Computed values

PET-OMAD-S (machine-learned potential) run on Ag1 Cd1 Cu1 (space group I4mm) (remark: doubtful: it relaxed to a cell whose proportions differ from the given one's by over 8%) finished: formation energy = 0.02 eV per atom